one-shot HSE06 on r²SCAN+rVV10 orbitals and geometries run on freestanding (110)-oriented monoclinic Hf0.5Zr0.5O2 (P21/c) thin film with a thickness of 3 cation layers, plane-by-plane Hf/Zr ordering, uncovered surfaces (remark: not checked against measurements; it may have no barrier to the lower form; only metastable; the k-mesh can miss a band edge) finished: ionisation potential referenced to the higher of the two faces' vacuum levels = 6.16 eV, ionization energy of the surface with the lower vacuum level = 6.11 eV, electron affinity E_ea of the termination with the higher vacuum energy = 1.62 eV, depth of the conduction band minimum below the lower of the two surface vacuum levels = 1.58 eV, calculated VBM–CBM gap (counting any surface states) = 4.53 eV
one-shot HSE06 on r²SCAN+rVV10 orbitals and geometries run on unsupported 8-cation-layer (110) slab cleaved from ferroelectric o-HfO2 (Pca21), polar axis: c, biaxial strain: +1.5%, adsorbates: none (remark: not checked against measurements; the k-mesh can miss a band edge) finished: IP (average of both sides) = 6.75 eV, electron affinity χ (two-surface average) = 1.42 eV, calculated VBM–CBM gap (counting any surface states) = 5.34 eV
HSE06 on r²SCAN+rVV10 geometries run on unsupported 6-cation-layer (001) slab cleaved from ferroelectric o-ZrO2 (Pca21), spontaneous polarization along c, positive termination gains 1 F⁻ and negative termination has 1 O swapped for F, both per 27 Å² (remark: not checked against measurements; the k-mesh can miss a band edge) finished: ionization potential of the positively poled surface = 7.01 eV, ionization potential of the negatively polarized surface = 8.07 eV, electron affinity (positive polarization face) = 2.29 eV, electron affinity χ of the negatively poled surface = 3.34 eV, calculated VBM–CBM gap (counting any surface states) = 4.73 eV